DFT results

r2SCAN run on TiRhBi (F-43m) finished: maximum TSM electromechanical coupling k² = 11.6 %, highest transverse thin-film piezoelectric coefficient e_31,f = 1.60 C m⁻², largest energy harvesting figure of merit e_31,f²/ε = 9.5 GPa
r²SCAN+U run on triclinic SnVO(PO4) (P-1), absolute temperature 600 K finished: lattice thermal conductivity along the a axis within a single 100 nm grain = 1.4 W/m-K, b-axis lattice thermal conductivity of a single 100 nm grain = 1.5 W/m-K, phonon thermal conductivity in the c direction inside one 100 nm grain = 1.3 W/m-K